Task: estimate the rev-vdW-DF2 result for HexSH adsorbed on bare Co(0001) (coverage 0.68 per nm², intact) (remark: at best metastable, as a reacted form is lower in r2SCAN+rVV10).
Answer: shortest bond from adsorbate S to surface Co 2.19 angstrom

Task: estimate the vdW-DF2 result for SO2 on unpassivated CoSi2(111), Si-Co-Si trilayer-terminated (coverage 0.91 per nm², intact).
Answer: shortest bond from adsorbate S to surface Co 2.29 angstrom